r²SCAN+rVV10 run on rhombohedral Mg2PtTe [R-3m] finished: formation energy = -0.50 eV/atom
r²SCAN run on K2ZnP2O6 [P-421m] finished: formation energy = -2.22 eV/atom
r²SCAN run on tetragonal RbPd2S2 [I4/mmm] finished: formation energy = -0.53 eV/atom
r²SCAN run on ErRh3B2 [P6/mmm] finished: formation energy = -0.79 eV/atom
r²SCAN+rVV10 run on tetragonal ThGeF8 [P4/nbm] finished: formation energy = -3.45 eV/atom
r²SCAN run on Ta6Nb2Hg3C4 [P-3m1] finished: formation energy = -0.49 eV/atom
r²SCAN+rVV10 run on tetragonal BaNiPb3 [I4mm] finished: formation energy = -0.38 eV/atom
r²SCAN+rVV10 run on Sr2AsI [R-3m] finished: formation energy = -1.71 eV/atom
GGA-PBE run on orthorhombic LaIr [Cmcm] finished: formation energy = -0.65 eV/atom
r²SCAN run on trigonal CuZnS2 [P3m1] finished: formation energy = -0.61 eV/atom
r²SCAN+rVV10 run on rhombohedral KCoO2 [R-3m] finished: formation energy = -1.48 eV/atom
GGA-PBE run on orthorhombic RbPt2Ge2 [Fmmm] finished: formation energy = -0.46 eV/atom